With HSE06, we obtain for neutral antisite palladium on the copper sublattice (Pd_Cu) (site 2 of 2) in monoclinic Cu6Pd6Y (C2/m) (26-atom simulation cell, with respect to the elemental phases) (remark: doubtful: it includes the strain energy of another functional's geometry) an E_form of 0.07 eV.

With PBEsol, we obtain for neutral antisite zirconium on the copper sublattice (Zr_Cu) in orthorhombic CsCuSe3Zr (Cmcm) (36-atom simulation cell, with respect to the elemental phases) an E_form of -0.36 eV.

Calculations on a neutral selenium interstitial (Se_i) in cubic AlSe8V4 (F-43m) (26-atom simulation cell, with respect to the elemental phases) with HSE06 (remark: doubtful: it includes the strain energy of another functional's geometry) yield an E_form of 1.10 eV.

With PBEsol, we obtain for a neutral nickel-site vacancy (V_Ni) (site 1 of 2) in orthorhombic Ag3Ni3Sn2 (Pmm2) (32-atom simulation cell, with respect to the elemental phases) an E_form of 0.43 eV.

With AM05, we obtain for a neutral calcium-site vacancy (V_Ca) in orthorhombic CaMo2O4 (Cmcm) (42-atom simulation cell, with respect to the elemental phases) (remark: doubtful: it includes the strain energy of another functional's geometry) an E_form of 2.78 eV.

With LDA, we obtain for a neutral indium-site vacancy (V_In) in cubic InIr2Mg (Fm-3m) (32-atom simulation cell, with respect to the elemental phases) (remark: doubtful: it includes the strain energy of another functional's geometry) an E_form of 4.72 eV.

With r2SCAN, we obtain for a neutral iodine-site vacancy (V_I) in tetragonal Cu2I4Zn (I-42m) (35-atom simulation cell, with respect to the elemental phases) an E_form of 3.27 eV.

Calculations on a neutral copper-site vacancy (V_Cu) (site 2 of 2) in tetragonal AgCu2Mg (I-4m2) (32-atom simulation cell, with respect to the elemental phases) with PET-OMat-S (machine-learned potential) yield an E_form of 0.58 eV.

Calculations on a neutral N interstitial in Ti6N5 (C2/m) (33-atom cell, N-rich) with LDA (remark: doubtful: it includes the strain energy of another functional's geometry) yield an E_form of -3.53 eV.

Calculations on a neutral Sb interstitial in In2PSb (Pm) (24-atom cell, from the pure elements) with WC (remark: doubtful: it includes the strain energy of another functional's geometry) yield an E_form of 2.21 eV.

Calculations on a neutral platinum-site vacancy (V_Pt) (3-fold site) in monoclinic Ca3Pt4Si2 (C2/m) (27-atom simulation cell, with respect to the elemental phases) with AM05 (remark: doubtful: it includes the strain energy of another functional's geometry) yield an E_form of 2.28 eV.

Calculations on a neutral titanium-site vacancy (V_Ti) (8-fold site) in tetragonal B2Co5Ti3 (P4/mbm) (40-atom simulation cell, with respect to the elemental phases) with r2SCAN (remark: doubtful) yield an E_form of 3.31 eV.